Calculated properties

r2SCAN+rVV10 with HSE06 band edges gives the Al (100) [Fm-3m]/CaSnF6 (11-20) [R-3] contact, coincidence cell 3 (remark: this method failed a lab check: a barrier's change between two metals on one substrate) an electron barrier of 0.431 eV and a hole barrier of 7.54 eV.

r2SCAN+rVV10 with HSE06 band edges predicts that the Al (100) [Fm-3m]/NaH (100) [Fm-3m] contact (remark: this method failed a lab check: a barrier's change between two metals on one substrate) has an electron barrier of 2.68 eV and a hole barrier of 2.22 eV.

r2SCAN+rVV10 with HSE06 band edges predicts that the Zr3Te (110) [I-4]/BeTe (110) [F-43m] contact (remark: this method failed a lab check: a barrier's change between two metals on one substrate) has an electron barrier of 0.821 eV and a hole barrier of 1.56 eV.

r2SCAN with HSE06 band edges predicts that Pd on top of ZnS (001) (remark: this method failed a lab check: a barrier's change between two contacts on one III–V crystal; this method failed a lab check: a barrier's change between two nitrides or other such compounds on Si or Ge) has an electron barrier of 1.76 eV and a hole barrier of 1.59 eV. Measurements on Pd on ZnS find a Schottky barrier for electrons of 1.87 eV (300 K, n-type).

r2SCAN+rVV10 with HSE06 band edges predicts that the Ti (10-10) [P63/mmc]/MgTe (10-10) [P63mc] contact (remark: this method failed a lab check: a barrier's change between two metals on one substrate) has an electron barrier of 0.814 eV and a hole barrier of 2.30 eV.

r2SCAN+rVV10 with HSE06 band edges gives Pmmn Cu3Sn(100) on Fm-3m Li3Sb(111) (remark: this method failed a lab check: a barrier's change between two metals on one substrate) an electron barrier of 1.03 eV and a hole barrier of -0.00448 eV.

r2SCAN+rVV10 with HSE06 band edges gives an Ag (110) contact to ML SnSe2 (remark: this method failed a lab check: a barrier's change between two contacts, against spectra) an electron barrier of 0.0147 eV and a hole barrier of 1.42 eV.

r2SCAN with HSE06 band edges gives Pd on Ga2AsSb(001) (remark: this method failed a lab check: a barrier's change between two contacts on one III–V crystal; this method failed a lab check: a barrier's change between two nitrides or other such compounds on Si or Ge) an electron barrier of 0.218 eV and a hole barrier of 0.194 eV.

r2SCAN+rVV10 with HSE06 band edges gives the Al (111) [Fm-3m]/InGaZnO4 (11-20) [R3m] contact (remark: this method failed a lab check: a barrier's change between two metals on one substrate) an electron barrier of -0.145 eV and a hole barrier of 3.13 eV.

r2SCAN+rVV10 with HSE06 band edges gives monolayer α-In2Se3 (tetrahedral In down) on Td-MoTe2 (remark: this method failed a lab check: a barrier's change between two contacts, against spectra) an electron barrier of 0.760 eV and a hole barrier of 0.778 eV.

r2SCAN+rVV10 with HSE06 band edges predicts that Pmmn Cu3Al(100) on Fm-3m CaF2(111) (remark: this method failed a lab check: a barrier's change between two metals on one substrate) has an electron barrier of 3.29 eV and a hole barrier of 6.20 eV.

r2SCAN+rVV10 with HSE06 band edges predicts that the ThNi2 (10-11) [P6/mmm]/AlGaN2 (100) [Pmc21] [wurtzite (11-20)] contact, coincidence cell 4 (remark: this method failed a lab check: a barrier's change between two metals on one substrate) has an electron barrier of 1.99 eV and a hole barrier of 2.40 eV.

r2SCAN+rVV10 with HSE06 band edges gives the Tm (0001) [P63/mmc]/Li2CeN2 (0001) [P-3m1] contact (remark: this method failed a lab check: a barrier's change between two metals on one substrate; 4f levels left out) an electron barrier of 0.694 eV and a hole barrier of 1.98 eV.

r2SCAN+rVV10 with HSE06 band edges predicts that the TiSe2 (0001) [P-3m1]/CaTe (100) [Fm-3m] contact (remark: this method failed a lab check: a barrier's change between two metals on one substrate) has an electron barrier of 2.08 eV and a hole barrier of -0.0514 eV.

r2SCAN with hybrid band edges predicts that amorphous Al0.5Zr0.5O1.5N0.17 on GaN (remark: a learned potential made the glass; this method failed a lab check: barrier for electrons) has an electron barrier of 1.68 eV.

r2SCAN+rVV10 with HSE06 band edges gives the YNi2 (111) [Fd-3m]/SrCl2 (111) [Fm-3m] contact (remark: this method failed a lab check: a barrier's change between two metals on one substrate) an electron barrier of 1.51 eV and a hole barrier of 5.14 eV.